Calculated properties

A Zn atom (bonded to 4 O; 3.94 Å from the defect) at an O vacancy (charge 0; the missing O was bonded to 2 Ga and 2 Zn; nearest metals Ga at 1.4 Å, Ga at 1.6 Å, Zn at 2.1 Å, Zn at 2.6 Å and Ga at 3.4 Å) in amorphous GaZnO_x (Ga/Zn = 2/1) was studied in HSE06 on r2SCAN geometries (remark: such values missed their lab check; a learned potential made the glass), where its ⁶⁷Zn quadrupole coupling constant (C_Q) equals 9.1 MHz.
Within harmonic transition-state theory on RPBE//rev-vdW-DF2, the reaction Mo(CH3)Cl2* → Mo(CH3)Cl* + Cl* on Mo(110) is found to have a log10 k_fwd (s⁻¹) at 200 °C of 13.0, a log10 k_fwd (s⁻¹) at 300 °C of 13.1, a log10 k_fwd (s⁻¹) at 400 °C of 13.1 and a base-10 logarithm of the per-site reverse rate constant in s⁻¹ at 300 °C and unit coverages of 3.6.
An O atom (bonded to 1 In and 3 Zn; 3.24 Å from the defect) at an O vacancy holding one H (charge +1; as H on metal; the missing O was bonded to 2 In and 2 Zn; nearest metals Zn at 1.8 Å, Zn at 2.3 Å, In at 2.5 Å, In at 2.6 Å and Zn at 2.8 Å) in amorphous In-Zn oxide (In:Zn = 1:3) was studied in LAK on r2SCAN geometries (remark: such values missed their lab check; a learned potential made the glass), where its NQCC C_Q for ¹⁷O equals -1.63 MHz.
Within r²SCAN, dual cation-doped m-Hf0.5Zr0.5O2 (P21/c) with Al on 6.25% and Ga on 6.25% of cation sites and charge-compensating vacancies on 3.12% of O sites (fully relaxed, single Hf14Zr14Al2Ga2O62 SQS) (remark: not checked against measurements; the polar phase is strongly distorted) is found to have a total energy difference with respect to the polar Pca2_1 polymorph of -51.1 meV per formula unit.
Within HSE06, a v_La-F_O pair in hexagonal La2O3 (most stable geometry for each charge state) (remark: the supercell may bias an open shell's anisotropy; a charge isn't stable at this strain; not checked against measurements) is found to have a change in defect formation energy at +2% biaxial strain in the (001) plane for charge state -3, with the Fermi level at the VBM of -558 meV.
Within RPBE, a Si dangling bond (backed by three O) near the interface of SiO2 on the polar faces of 4H-SiC (4.6 Å into the amorphous SiO2 from interface 1, the Si face, (0001), of 4H-SiC against SiO2, total charge 0, reaction: Si• + HF → Si-F + H) (remark: one path at one site in one model; the released atom ends up bonded, not free; an end point may not be fully relaxed; not checked against measurements) is found to have an energy of the reaction-path end point relative to the neutral dangling bond and HF at infinite separation of -2.55 eV and a total-energy change from separated reactants to separated products of -0.58 eV.
Within RPBE//r2SCAN+rVV10, the reaction H2O(g) → O(surface) + H2(g) on O adsorbed on clean RuAl(110), coverage 16.0 nm⁻² (simulation cell with a 1.00 nm² cross-section parallel to the surface) (remark: r2SCAN+rVV10 missed its lab check; a rebuilt layer, which a real surface needn't reach; r2SCAN+rVV10's magnetism here may be an artefact) is found to have an average ΔE of reaction over the coverage range from zero to the present coverage of -0.91 eV.
Rh(211) with adsorbed CHCH2CCCH was studied in rev-vdW-DF2, where its shortest adsorbate-to-substrate C–Rh bond distance equals 2.00 Å, its r_max(C–H), adsorbate-internal bonds equals 1.11 Å and its length of the longest C-C bond within the adsorbed species equals 1.52 Å.
The reaction PC4H11O3* + PC4H10O3* → P2C8H19O5* + H2O* at a full inhibitor layer of butylphosphonic acid (bound by BuPO3H2 → PC4H10O3* + ½ H2; 5.7 per nm²) on clean (0001) surface of ruthenium (cell footprint 1.57 nm²) was studied in r2SCAN+rVV10 (remark: this method missed its lab check on layers' densities and losses; other bonds change too; the products may lie far above their lowest places), where its energy of reaction to the adsorbed products equals 0.98 eV.
The etch step *NbO + *Cl → NbOCl(g) (the Nb is an adatom, and takes Cl from the terrace) on Cl-covered Nb(110) (3.3 Cl atoms per nm² on the terrace) (simulation cell with a 1.23 nm² cross-section parallel to the surface) was studied in r2SCAN+rVV10 (remark: not checked against measurements), where its reaction energy with the products still adsorbed equals 0.28 eV and its ΔE_rxn with the product adsorbed in its lowest-energy form found equals -0.11 eV.
Within RPBE, Cl substituting for Al at the metastable form of the coincidence interface of NiAl(110) with N-terminated wurtzite AlN(000-1) (Γ = 1/0.93 atoms/nm², 8:11 interface supercell, twisted by 12.4°, AlN lattice strained 3.7% and -2.7%) (remark: the same calculation in r2SCAN missed its lab check; an idealized interface, with no sites tried inside the AlN; the clean interface may be only metastable; the conductor would break within itself first; the fracture surfaces are metastable) is found to have a ΔW_sep per solute atom (Rice-Wang), solute on the NiAl fracture surface, negative for embrittlement of -3.04 eV.
Within RPBE//r2SCAN+rVV10, the reaction Ni* + Cl* + Hhfac(g) → Ni(hfac)* + HCl(g) at a top Ni atom (originally bonded to 5 Cl) on NiCl2(10-14) (1.44 nm² cell) (remark: not checked against measurements) is found to have a ligand uptake energy (negative = exothermic) of 1.04 eV.
O_N in 2H-AlN (q = 0, S = 1/2, approximate Cs symmetry) was studied in r2SCAN on HSE06 geometries (remark: this charge is never the stable one), where its total spin population on the Al atoms equals 0.58 electrons, its total spin population on the N atoms equals 0.31 electrons and its total spin population on the O atoms equals 0.10 electrons.
fluorinated bixbyite In2O3(111), with 3.4 bridging F per nm², after adsorbing 2.3 HF per nm² (1.78 nm² cell) was studied in r2SCAN+rVV10 (remark: a rebuilt layer, which a real surface needn't reach), where its Ev of the slab relative to E_vac equals -7.45 eV and its lowest empty electronic level of the slab, measured from vacuum equals -5.57 eV.
The ligand transfer F* + SiHCl(CH3)2 → H* + SiFCl(CH3)2, which hands H to a top Al atom (originally bonded to 2 O and 2 F) on amorphous Al2O3 film surface carrying 7.2 fluorine atoms per nm² (simulation cell with a 1.11 nm² cross-section parallel to the surface) was studied in transition-state theory on RPBE//r2SCAN+rVV10 (remark: r2SCAN+rVV10 missed its lab check on barriers; one patch of a glass that a learned potential made; the barrier may be largely the molecule's release from another site; the surface is metastable, as it has a lower form), where its log10 of the pseudo-first-order rate constant in s⁻¹ per free site, from the gas at 1 Torr and 150 °C equals -12.7, its log10 of the pseudo-first-order rate constant in s⁻¹ per free site, from the gas at 1 Torr and 250 °C equals -10.3 and its log10 of the pseudo-first-order rate constant in s⁻¹ per free site, from the gas at 1 Torr and 350 °C equals -8.6.
Within r²SCAN, the 48 In atoms in amorphous multicomponent oxide with In, Ga and Zn cations in a mole ratio of 4:1:1 (defect-free quenched configuration #4) (remark: such values missed their lab check, which had only other elements; a learned potential made the glass) is found to have a mean absolute ¹¹⁵In quadrupolar coupling constant C_Q over all sites of 195 MHz, a mean absolute ¹¹⁵In quadrupolar coupling constant C_Q over the 18 sites coordinated by 5 O atoms of 214 MHz and a mean absolute ¹¹⁵In quadrupolar coupling constant C_Q over the 28 sites coordinated by 6 O atoms of 186 MHz.
A N_i-Nb_Hf pair in monoclinic HfO2 (P2_1/c) (charge +4, C1 symmetry, local vibrational mode: the highest of 2) was studied in r²SCAN (remark: its lab check passed, but had no case like this), where its harmonic ¹⁴N → ¹⁵N isotope shift for the defect N atom equals -24.2 1/cm.
The removal of one surface atom as AlF(g) on initially bare Al(110), after adsorbing 2.2 F per nm² (0.90 nm² cell) was studied in RPBE//r2SCAN+rVV10 (remark: not checked against measurements; an upper bound), where its energy cost of removal at the easiest site found, with any ligands abstracted from the surface equals 1.60 eV.
the gas-phase dissociation CH2OMe⁺ → CH3OCH + H⁺ (parent molecule: methoxymethyl radical) was studied in ωB97M-V//ωB97X-D3(BJ) (remark: not checked against measurements), where its energy of dissociation at 0 K equals 9.89 eV.
Within r2SCAN on r2SCAN+rVV10 geometries, an N atom (bonded to 2 C and Si, and to Al of the surface; one of 2 alike) of intact adsorbed SiH(NMe2)3 on clean NiAl(110) (surface coverage 1.08 nm⁻²) (remark: at best metastable, as a reacted form is lower) is found to have a ground-state QTAIM charge of N of -1.59 e.
Within PBEsol on HSE06 geometries, Pt on Si's site in α-quartz SiO2 (P3221) (charge +1, spin 1/2, about C2 symmetry, nucleus: Si with 4 O at 1.59 to 1.68 Å, 3.15 Å from the atom with the most spin, mean of 2 alike) (remark: the ground state is unsure; the isotropic part lacks core polarization) is found to have an isotropic hyperfine interaction with the ²⁹Si nucleus of 7.17 MHz and an anisotropic part b of the silicon-29 hyperfine interaction (where A∥ = a + 2b) of -0.36 MHz.
Within TASK, V_O near the interface of SiO2 on Si0.75Ge0.25(001), Si0.75Ge0.25 lattice-matched in plane to Si (at a depth of 3.0 Å in amorphous SiO2 from interface 2, 2-fold coordinated by Si) (remark: one site in one model; shallow levels aren't counted) is found to have a q (E_VBM ≤ EF ≤ E_CBM, Si0.75Ge0.25) of 0.00 e.
polar orthorhombic (Pca21) HfO2 with Sc on 12.5% of the cation sites and compensating vacancies on 3.12% of the O sites (cell and ions relaxed to zero stress, single Hf28Sc4O62 SQS cell, single-domain state, 1 along the long axis, 3 along P measured from the fluorite phase) was studied in LDA (remark: not checked against measurements), where its C11 equals 396 GPa, its C22 equals 401 GPa, its C33 equals 396 GPa, its C23 equals 138 GPa, its C13 equals 129 GPa and its C12 equals 163 GPa.
electron-impact dissociative attachment of ScCl2I gas forming ScCl2 and I⁻ was studied in ωB97M-V//ωB97X-D3(BJ) (remark: not checked against measurements; unsure, as CCSD(T) disagrees), where its Eth (thermochemical, 0 K) equals 0.59 eV.
Within PW6B95-D3(BJ)//ωB97X-D3(BJ), the gas-phase protolysis CoCp2 + HI → CoCpI + CpH (remark: the same calculation in ωB97M-V missed its lab check on activation energies) is found to have a transition-state enthalpy at 298 K (relative to the separated reactants, doublet path, step 1 of 2) of 51.4 kJ/mol.
polar orthorhombic ZrO2 (No. 29) with 3.12% of the anions replaced by N and 1.56% of the O sites vacant to balance charge ((001)-oriented film, -2% biaxial strain, Zr32O61N2 supercell) was studied in r²SCAN (remark: not checked against measurements), where its unit-cell parameter a equals 5.176 Å, its b-axis lattice constant equals 4.973 Å and its unit-cell dimension along the c axis equals 5.183 Å.
Pb on S's site in free-standing monolayer 2H-WS2 was studied in dielectric-dependent range-separated hybrid r2SCAN, where its ground-state charge for electron chemical potential at midgap equals 0.00 e, its highest thermodynamically stable charge state equals 1 e and its lowest accessible stable charge state q equals -1 e.
Within r2SCAN with semicore states, an In atom (bonded to 5 O at 2.07 to 2.26 Å) in amorphous multicomponent oxide with In, Ga and Zn cations in a mole ratio of 3:1:1 (defect-free quenched configuration #4) (remark: such values missed their lab check, which had only other elements; a learned potential made the glass) is found to have a ¹¹⁵In quadrupole coupling C_Q (eQV_zz/h) of -165 MHz.
layered hexagonal GaN doped with 33.3 cat% In, held flat (film constrained in plane to the (0001) net of the wurtzite phase, equibiaxial strain +2%, alloy modeled by one Ga32In16N48 SQS) was studied in r2SCAN+rVV10, where its average Bader charge per Ga atom equals 1.68 e, its average Bader charge per In atom equals 1.63 e and its average Bader charge per N atom equals -1.66 e.
A v_Sr-v_O pair in tetragonal SrTiO3 (charge 0, on the O site with 2 Ti at 1.96 Å and 4 Sr at 2.67 to 2.85 Å) was studied in r²SCAN (remark: such values missed their lab check, which had only other elements), where its mean initial-state Ti 2p binding energy shift of 2 atoms at 2.6 Å from the defect centre, relative to the pristine crystal equals -0.34 eV, its initial-state Sr 3d BE shift vs. pristine bulk (one atom, 3.1 Å from defect center) equals -0.09 eV and its initial-state Sr 3d BE shift vs. pristine bulk (one atom, 4.3 Å from defect center) equals -0.29 eV.
Within ωB97X-D3(BJ), the gas-phase oxidative addition Ru(tmm)(CO)2 + NH3 → RuH(NH2)(tmm)(CO)2 (tmm: trimethylenemethane) (remark: a species has a lower, rearranged form) is found to have a ΔrS(298 K, 1 bar) of -146.1 J/(mol K) and a change in zero-point energy on reaction of 0.0 kJ mol⁻¹.
Within r2SCAN+rVV10, tetrakis(ethylmethylamido)hafnium adsorbed on W(110), with half a layer of O in threefold hollows (2×1) (1.13 nm² cell) (remark: crowded by its periodic images) is found to have a d_min(Hf_molecule–O_surface) of 2.25 Å, a d_min(N_molecule–W_surface) of 2.29 Å, a percentage elongation of the most stretched Hf-N bond of the adsorbate of 13 % and an adsorbate net charge from Bader analysis of 0.30 e.